Compound, Symmetry, Method, Incompressibility [GPa]
Sr2TaNbN2O4, I4, PBEsol, 143
Al1 Au1 S2, #84, MACE-MPA-0 (machine-learned potential), 8
B4 Pd5 Pt1, #5, r2SCAN, 194
CsRbAgP, Ama2, PET-OMat-S+D3(BJ) (machine-learned potential), 21
Ca2 F1 N1, #227, PBEsol, 75
FeCo6Pd, P3m1, PET-OMat-S (machine-learned potential), 158
Al3 Co8 Ga4 Mn1, #221, PBEsol, 201
Al3 Ga1 O10 Si2, #8, PBEsol, 220
As1 Bi1 K5 Rb1, #187, MACE-MPA-0 (machine-learned potential), 12
La3Y3P2As4, C2, PET-OMat-S (machine-learned potential), 70
CoPdPt3Ni4, Fmm2, PET-OMat-S (machine-learned potential), 193
Bi1 Cu4 In1 Sn2, #25, MACE-MPA-0 (machine-learned potential), 65
Hf2 In1 N1, #160, PBEsol, 155
As1 Cr1 Te1, #198, PBEsol, 88
Cd1 Cl6 K1 Sb1, #149, PBEsol, 15
Al3 Ir1 Ni2 Y3, #189, PBEsol, 107